r²SCAN gives intermetallic CuAl [C2/m] a rms displacement at 298 K (Cu, a) of 0.088 Å, a rms displacement at 298 K (Cu, b) of 0.090 Å, a rms displacement at 298 K (Cu, c) of 0.085 Å, a rms displacement at 298 K (Al, a) of 0.083 Å, a rms displacement at 298 K (Al, b) of 0.077 Å and a rms displacement at 298 K (Al, c) of 0.082 Å.
r²SCAN predicts that Sr$_2$BN$_2$Cl [Pnma] has a rms displacement at 298 K (Sr, a) of 0.101 Å, a rms displacement at 298 K (Sr, b) of 0.095 Å, a rms displacement at 298 K (Sr, c) of 0.115 Å, a rms displacement at 298 K (B, a) of 0.098 Å, a rms displacement at 298 K (B, b) of 0.102 Å and a rms displacement at 298 K (B, c) of 0.098 Å.
r2SCAN+U predicts that Fe3Ge2O8 [P21/c] has a rms displacement at 298 K (Fe, a) of 0.072 Å, a rms displacement at 298 K (Fe, b) of 0.070 Å, a rms displacement at 298 K (Fe, c) of 0.070 Å, a rms displacement at 298 K (Ge, a) of 0.062 Å, a rms displacement at 298 K (Ge, b) of 0.061 Å and a rms displacement at 298 K (Ge, c) of 0.063 Å.
r²SCAN gives lutetium bismuth oxide (LuBiO$_4$) [C2/c] a rms displacement at 298 K (O, a) of 0.085 Å, a rms displacement at 298 K (O, b) of 0.079 Å and a rms displacement at 298 K (O, c) of 0.089 Å.
r²SCAN predicts that copper manganese hafnium sulfide (CuMnHfS$_4$) [Imma] has a rms displacement at 298 K (Hf, a) of 0.084 Å, a rms displacement at 298 K (Hf, b) of 0.098 Å, a rms displacement at 298 K (Hf, c) of 0.105 Å, a rms displacement at 298 K (S, a) of 0.087 Å, a rms displacement at 298 K (S, b) of 0.088 Å and a rms displacement at 298 K (S, c) of 0.097 Å.
r²SCAN predicts that CASN [P2$_1$] has a rms displacement at 298 K (Si, a) of 0.055 Å, a rms displacement at 298 K (Si, b) of 0.052 Å, a rms displacement at 298 K (Si, c) of 0.053 Å, a rms displacement at 298 K (N, a) of 0.070 Å, a rms displacement at 298 K (N, b) of 0.065 Å and a rms displacement at 298 K (N, c) of 0.070 Å.
r²SCAN gives sodium samarium iridium oxide (NaSm$_2$IrO$_6$) [P2$_1$/c] a rms displacement at 298 K (Na, a) of 0.090 Å, a rms displacement at 298 K (Na, b) of 0.083 Å, a rms displacement at 298 K (Na, c) of 0.082 Å, a rms displacement at 298 K (Sm, a) of 0.082 Å, a rms displacement at 298 K (Sm, b) of 0.068 Å and a rms displacement at 298 K (Sm, c) of 0.080 Å.
r2SCAN+U gives magnesium nickel fluoride (MgNiF$_5$) [P2$_1$/c] a rms displacement at 298 K (Mg, a) of 0.081 Å, a rms displacement at 298 K (Mg, b) of 0.079 Å, a rms displacement at 298 K (Mg, c) of 0.099 Å, a rms displacement at 298 K (Ni, a) of 0.069 Å, a rms displacement at 298 K (Ni, b) of 0.066 Å and a rms displacement at 298 K (Ni, c) of 0.073 Å.
r²SCAN gives Er2CuB4O10 [P21/c, #14] a rms displacement at 298 K (B, a) of 0.058 Å, a rms displacement at 298 K (B, b) of 0.062 Å, a rms displacement at 298 K (B, c) of 0.058 Å, a rms displacement at 298 K (O, a) of 0.063 Å, a rms displacement at 298 K (O, b) of 0.069 Å and a rms displacement at 298 K (O, c) of 0.063 Å.
r²SCAN gives alpha-Zr$_5$Si$_4$ a rms displacement at 298 K (Zr, c) of 0.063 Å, a rms displacement at 298 K (Zr, perpendicular to c) of 0.062 Å, a rms displacement at 298 K (Si, c) of 0.070 Å and a rms displacement at 298 K (Si, perpendicular to c) of 0.069 Å.
r2SCAN+U+rVV10 predicts that Rb2WBr6 [C2/m, #12] has a rms displacement at 298 K (Rb, a) of 0.200 Å, a rms displacement at 298 K (Rb, b) of 0.195 Å, a rms displacement at 298 K (Rb, c) of 0.196 Å, a rms displacement at 298 K (W, a) of 0.138 Å, a rms displacement at 298 K (W, b) of 0.135 Å and a rms displacement at 298 K (W, c) of 0.137 Å.
r²SCAN gives ZnSbF7 [Imma] a rms displacement at 298 K (Zn, a) of 0.088 Å, a rms displacement at 298 K (Zn, b) of 0.118 Å, a rms displacement at 298 K (Zn, c) of 0.153 Å, a rms displacement at 298 K (Sb, a) of 0.123 Å, a rms displacement at 298 K (Sb, b) of 0.127 Å and a rms displacement at 298 K (Sb, c) of 0.149 Å.
r²SCAN predicts that KNaSmTaO5 [P4/nmm] has a rms displacement at 298 K (Ta, c) of 0.066 Å, a rms displacement at 298 K (Ta, perpendicular to c) of 0.068 Å, a rms displacement at 298 K (O, c) of 0.111 Å and a rms displacement at 298 K (O, perpendicular to c) of 0.091 Å.
r²SCAN gives zinc aluminum oxide (ZnAl$_4$O$_7$) [C2/c] a rms displacement at 298 K (Zn, a) of 0.079 Å, a rms displacement at 298 K (Zn, b) of 0.097 Å, a rms displacement at 298 K (Zn, c) of 0.073 Å, a rms displacement at 298 K (Al, a) of 0.069 Å, a rms displacement at 298 K (Al, b) of 0.070 Å and a rms displacement at 298 K (Al, c) of 0.071 Å.
r²SCAN gives bismuth tantalum oxide (Bi$_4$Ta$_2$O$_{11}$) [P-1] a rms displacement at 298 K (O, a) of 0.099 Å, a rms displacement at 298 K (O, b) of 0.097 Å and a rms displacement at 298 K (O, c) of 0.106 Å.
r²SCAN predicts that Ba5Pt2O9 [P321] has a rms displacement at 298 K (Ba, c) of 0.094 Å, a rms displacement at 298 K (Ba, perpendicular to c) of 0.094 Å, a rms displacement at 298 K (Pt, c) of 0.063 Å, a rms displacement at 298 K (Pt, perpendicular to c) of 0.067 Å, a rms displacement at 298 K (O, c) of 0.094 Å and a rms displacement at 298 K (O, perpendicular to c) of 0.096 Å.